Calculated properties

| Compound | Space group | System | Functional | Remark | Result |
|---|---|---|---|---|---|
| ordered Mg0.5Zn0.5S0.5Se0.5 | Cm | Cu_Zn (next to 1 S and 3 Se), 1 in 8 | DFT-LDA | doubtful: the moment doesn't fit the electron count, so bands are partly filled on this k-mesh | net spin magnetization integrated over the cell 0.522 μ_B; largest single-site spin moment (m_max) 0.162 μ_B |
| Ga2Na2O2SSe | Pm | Pb_Na (4-fold site), 1 in 8 | r2SCAN+rVV10 | - | net spin magnetization integrated over the cell 1 μ_B; largest single-site spin moment (m_max) 0.265 μ_B |
| BiAuLa | P6_3/mmc | v_Au⁰, 36-atom cell | GGA-PBEsol | doubtful: the moment doesn't fit the electron count, so bands are partly filled on this k-mesh | net spin magnetization integrated over the cell 0.556 μ_B; largest single-site spin moment (m_max) 0.058 μ_B |
| Cu2ZnSiS4 | Pmn21 | Br substituting for S (site 1 of 3), 1 in 16 | r²SCAN | - | net spin magnetization integrated over the cell 1 μ_B; largest single-site spin moment (m_max) 0.275 μ_B |
| Zn7SSe6 | Imm2 | v_Zn⁰ (site 2 of 4), 28-atom cell | SOGGA | doubtful | net spin magnetization integrated over the cell 0.231 μ_B; largest single-site spin moment (m_max) 0.070 μ_B |
| AgMgKS2 | P2/c | S_Ag⁰, 40-atom cell | GGA-PBEsol | - | net spin magnetization integrated over the cell 1 μ_B; largest single-site spin moment (m_max) 0.255 μ_B |
| TaScMg2O6 | R3 | v_Sc⁰, 40-atom cell | r²SCAN | - | net spin magnetization integrated over the cell 3 μ_B; largest single-site spin moment (m_max) 0.718 μ_B |
| ordered Cd0.6Zn0.4S0.4Te0.6 | Cm | H_i⁰, 30-atom cell | r²SCAN | doubtful: the moment doesn't fit the electron count, so bands are partly filled on this k-mesh | net spin magnetization integrated over the cell 0.778 μ_B; largest single-site spin moment (m_max) 0.100 μ_B |
| VWTa2S8 | P-6m2 | Bi_Ta, 1 in 6 | HSE06+D3(BJ) | doubtful | net spin magnetization integrated over the cell 5.995 μ_B |
| ordered Zr0.75Ti0.25Se2 | R-3m | substitutional vanadium on the Zr site, 1 in 6 | optPBE-vdW | doubtful: the moment doesn't fit the electron count, so bands are partly filled on this k-mesh | net spin magnetization integrated over the cell 1.201 μ_B; largest single-site spin moment (m_max) 1.292 μ_B |
| CaF2 (calcium fluoride) | Pnma | Ti_Ca, 1 in 8 | GGA-PBEsol | - | net spin magnetization integrated over the cell 2 μ_B; largest single-site spin moment (m_max) 1.641 μ_B |
| ZnTe | P6422 | Ti substituting for Zn, 1 in 12 | GGA-PBEsol | doubtful: the moment doesn't fit the electron count, so bands are partly filled on this k-mesh | net spin magnetization integrated over the cell 1.889 μ_B; largest single-site spin moment (m_max) 1.397 μ_B |
| Mn2Sb2O7 (manganese pyroantimonate) | Fd-3m | Sb_Mn⁰, 44-atom cell | HSE | not the ground state | net spin magnetization integrated over the cell 34.98 μ_B; largest single-site spin moment (m_max) 4.520 μ_B |
| beta-PbO2 | P42/mnm | Mg substituting for Pb, 1 in 8 | r2SCAN+rVV10 | - | net spin magnetization integrated over the cell 2 μ_B; largest single-site spin moment (m_max) 0.284 μ_B |
| LiNbO3-type magnesium titanate | R3c | Ga_Ti, 1 in 8 | optB86b-vdW | - | net spin magnetization integrated over the cell 0.999 μ_B; largest single-site spin moment (m_max) 0.163 μ_B |
| CaIrO3-type magnesium metagermanate | - | Mo_Ge, 1 in 6 | DFT-LDA | - | net spin magnetization integrated over the cell 1.961 μ_B |
| Ga2HgS2Se2 | C2 | v_Ga⁰ (site 2 of 2), 35-atom cell | r²SCAN | - | net spin magnetization integrated over the cell 1 μ_B; largest single-site spin moment (m_max) 0.325 μ_B |
| ordered W0.25Mo0.75Se0.75Te1.25 | P3m1 | Br_Se (site 2 of 3), 1 in 9 | LAK | - | net spin magnetization integrated over the cell 1 μ_B; largest single-site spin moment (m_max) 0.265 μ_B |
| In3Sc4N7 | Immm | v_Sc⁰ (site 2 of 2), 28-atom cell | DFT-LDA | doubtful: the moment doesn't fit the electron count, so bands are partly filled on this k-mesh | net spin magnetization integrated over the cell 0.769 μ_B; largest single-site spin moment (m_max) 0.150 μ_B |
| monoclinic TaBiBa2O6 | - | Ge_Ta, 1 in 4 | B3LYP | doubtful | net spin magnetization integrated over the cell 1 μ_B |
| InGaZnO4 | R3m | Rh substituting for Ga, 1 in 4 | GGA-PBEsol | - | net spin magnetization integrated over the cell 2 μ_B; largest single-site spin moment (m_max) 1.149 μ_B |
| rhombohedral perovskite lanthanum gallate | - | Ta_La, 1 in 8 | PBEsol+SOC | doubtful: the moment doesn't fit the electron count, so bands are partly filled on this k-mesh | net spin magnetization integrated over the cell 1.815 μ_B; largest single-site spin moment (m_max) 1.132 μ_B; largest absolute orbital contribution to an atom's magnetic moment 0.468 μ_B |
| LiNbO2 | R3m | Mo substituting for Nb, 1 in 13 | DD-RSH-CAM | - | net spin magnetization integrated over the cell 1 μ_B |
| CsBC4N4 | C2/c | Cd substituting for B, 1 in 4 | GGA-PBEsol | - | net spin magnetization integrated over the cell 1 μ_B; largest single-site spin moment (m_max) 0.117 μ_B |